Simulation summary

GaIn₂N₃ (I4̄m2) was studied in DFT (PBEsol), where its volume equals 14.0 Å³ per atom.